First-principles data

With PBE, we obtain for tetragonal WReO6 [P4/mmm] (at 5 gigapascals) a dilatation ΔV/V of -2.006 %. Calculations on HfW2VN2 [P4mm] (at 6 GPa) with LDA yield a dilatation ΔV/V of -1.776 %.